Calculated properties

- Fe2CoCu in Pmmm, (110) surface, 6.0 Å film: DFT (LDA) (remark: doubtful) mean density of states in a window of roughly ±0.2 eV centred on EF 1.225 states/eV per atom, near-EF spin polarization -51.05 %
- alpha-TiCl3 in R-3: DFT (LDA) mean density of states in a window of roughly ±0.2 eV centred on EF 0.658 states/eV per atom, near-EF spin polarization 99.51 %, highest spin magnetic moment among all atomic sites 1.014 μ_B
- Li9Al4 in P-1, (110) surface, 4.3 Å film: DFT (PBE) mean density of states in a window of roughly ±0.2 eV centred on EF 0.436 states/eV per atom
- molybdenum disilicide, (100)-oriented film, roughly 8 Å in thickness, outermost Mo sites occupied by W: DFT (PBE) mean density of states in a window of roughly ±0.2 eV centred on EF 0.567 states/eV per atom
- MoSi2-type HfPd2(110) surface, film 12.1 angstroms in thickness: DFT (PBE) mean density of states in a window of roughly ±0.2 eV centred on EF 0.543 states/eV per atom
- Cu3Au-type Pt3Cd(111) surface, film 11.5 angstroms in thickness: DFT (PBEsol) mean density of states in a window of roughly ±0.2 eV centred on EF 0.995 states/eV per atom
- AuCuSnBi(11-20) surface in P3m1, film 4.4 angstroms in thickness: DFT (PBE) mean density of states in a window of roughly ±0.2 eV centred on EF 0.356 states/eV per atom
- D019 Ni3Sn: DFT (LDA) (remark: doubtful) mean density of states in a window of roughly ±0.2 eV centred on EF 0.570 states/eV per atom